Simulation summary

r²SCAN predicts that an In atom (bonded to 6 O; 3.00 Å from the defect) at interstitial H (charge -1; as H on metal; nearest metals Zn at 1.6 Å, In at 2.1 Å, Zn at 2.8 Å, In at 3.0 Å and Ga at 3.3 Å) in amorphous InGaZnO4 (remark: such values missed their lab check, which had only other elements; a learned potential made the glass; usually not the lowest form at this charge) has a ¹¹⁵In NMR quadrupolar coupling parameter C_Q of -210 MHz and a quadrupolar asymmetry of 0.59. r²SCAN predicts that an In atom (bonded to 6 O; 3.88 Å from the defect) at interstitial H (charge -1; as a hydroxyl; nearest metals Zn at 2.5 Å, Zn at 2.6 Å, Ga at 2.7 Å, In at 2.8 Å and Ga at 3.0 Å) in amorphous phase of In-Ga-Zn-O with 2:1:1 cation stoichiometry (remark: such values missed their lab check, which had only other elements; a learned potential made the glass; the structure isn't a minimum in HSE06; metals trap two of the electrons, and in HSE06 such forms are almost never as stable as charge +1; includes a lasting rearrangement of the glass) has a ¹¹⁵In NMR quadrupolar coupling parameter C_Q of -318 MHz and a quadrupolar asymmetry of 0.44.